r2SCAN+rVV10 run on amorphous HfO2 with 6.7 OH/nm², reaction O-H* + HfCl4 → O-HfCl3* + HCl at a full inhibitor layer of trimethoxy(phenyl)silane (bound by SiPh(OMe)3 + H* → SiC8H11O2* + CH4O; 2.5 per nm²), 1.19 nm² cell (remark: an unconfirmed saddle; one patch of a glass that a learned potential made; other bonds change too) finished: q_Bader of the reacting Hf atom at the transition state = 2.57 e, q_Bader of the reacting Cl atom at the transition state = -0.49 e
r2SCAN+rVV10 run on α-cristobalite SiO2(101) with 4.9 single silanols per nm², reaction O-Hf(NEtMe)2(OH)* + H2O → O-Hf(NEtMe)(OH)2* + HNEtMe (co-reactant's ligand exchange; following O-H* + Hf(NEtMe)4 → O-Hf(NEtMe)3* + HNEtMe and then O-Hf(NEtMe)3* + H2O → O-Hf(NEtMe)2(OH)* + HNEtMe; the grafted Hf is bonded to one O and one OH of the surface), 1.63 nm² cell finished: Bader charge of reacting Hf (TS) = 2.64 e, Bader charge of reacting N (TS) = -1.25 e, Bader charge of reacting O (TS) = -1.24 e, Bader charge of reacting H (TS) = 0.56 e